DFT results

crystal; space group; functional; DOS at the Fermi level [per eV per atom]
SnGaCu4; Cmcm; r²SCAN; 0.29
CaK3F6; P21/c; r²SCAN; 1.03
Al4NiCo2; R-3m; r²SCAN; 0.38
Ni13Dy4C4; Cmmm; r²SCAN; 0.47